Simulation summary

the gas-phase dissociative ionization e⁻ + AlHMeCl → AlHMe⁺ + Cl + 2 e⁻
functional: ωB97M-V//ωB97X-D3(BJ)
remark: not checked against measurements
thermochemical onset at 0 K: 11.75 eV